{"compound": "PbPtO4", "space_group": "I41md, tetragonal", "method": "HSE06", "remark": "without LO-TO splitting", "highest zone-center phonon frequency [cm⁻¹]": 760}
{"compound": "silicon carbide (SiC)", "space_group": "P-4m2, tetragonal", "measured": "SiC (hexagonal, P63mc): band gap 2.99 eV (indirect)", "method": "HISS", "calculated band gap [eV]": 0.00}
{"compound": "SbScS2Te", "space_group": "Cm, monoclinic", "method": "r²SCAN+D3(BJ)", "calculated band gap [eV]": 0.92}
{"compound": "Cd3ZnS4", "space_group": "P-43m", "system": "at 1.5 GPa", "method": "HSE06", "calculated band gap [eV]": 2.23}
{"compound": "Al6MoWCo4", "space_group": "I4/mmm", "method": "r²SCAN", "remark": "without LO-TO splitting", "highest zone-center phonon frequency [cm⁻¹]": 408}
{"compound": "MgHgTe2", "space_group": "Cm", "method": "HSE06", "formation energy [eV per atom]": -0.65}
{"compound": "Cs2KCo3Se6", "space_group": "C2/m, monoclinic", "method": "HSE06", "density [g/cm³]": 5.765, "mean distance to the nearest neighbour [Å]": 2.678, "lattice constant a [Å]": 6.424, "lattice constant b [Å]": 11.13, "lattice constant c [Å]": 7.993, "β of the conventional cell [°]": 105.6}
{"compound": "Sr5Se4Te", "space_group": "I4/m", "method": "r²SCAN", "remark": "doubtful", "mean electron effective mass [electron masses]": 0.39}